{"formula": "Na4CoO3", "sg": "Cc", "xc": "DFT (r2SCAN)", "net moment [μB per atom]": 0.00}
{"formula": "Cs4H4Se3SO16", "sg": "P1", "xc": "DFT-PBEsol", "longest distance from S to its first shell of neighbours [Å]": 1.577}
{"formula": "GeSi3O8", "sg": "C2/m", "xc": "HSE06@PBE", "computed smallest direct gap [eV]": 5.541}
{"formula": "bcc Au", "xc": "DFT-PBE", "density of states within about 0.2 eV of the Fermi level [states/eV per atom]": 0.292, "mean Fermi velocity [10⁵ m/s]": 13.73, "energy relative to the fcc structure [meV/atom]": 20.61, "shear modulus (Hill average) [GPa]": 22.79, "Young's modulus (Hill average) [GPa]": 64.98, "Poisson's ratio (Hill average)": 0.425, "observed": "Au (Fm-3m): shear modulus = 27 GPa (polycrystal, pure, annealed), Young's modulus = 78 GPa (293 K); Au (phase not stated): Poisson's ratio = 0.42 (298 K, 99.8% purity)"}